Simulation summary

Compound & Space group & Theory & Result \\
\hline
Cd(SH)I & Pmn21, No. 31 & r²SCAN+rVV10 & mean Bader effective charge Q_B of Cd 0.98 e; mean Bader effective charge Q_B of H 0.05 e; mean Bader effective charge Q_B of S -0.51 e; mean Bader effective charge Q_B of I -0.51 e \\
Sr2TaWO6 & Fm-3m & r²SCAN+U shifted to the HSE06 gap & α at 589 nm (direct transitions only) 5.5 per μm; ideal solar cell efficiency for a 0.5 μm thick absorber with direct absorption only 3.6 % \\
CeZn2 & Imma & r²SCAN & Ce 5d contribution to N(E_F) in states per eV per Ce atom 1.32; Ce 4f contribution to N(E_F) in states per eV per Ce atom 0.99; Zn 3d contribution to N(E_F) in states per eV per Zn atom 0.013 \\
La6Sb3P2Se & C2/m, No. 12 & r²SCAN+rVV10 & mean Bader atomic volume of lanthanum 23.6 Å3; mean Bader atomic volume of antimony 42.7 Å3; mean Bader atomic volume of phosphorus 34.6 Å3; mean Bader atomic volume of selenium 34.7 Å3 \\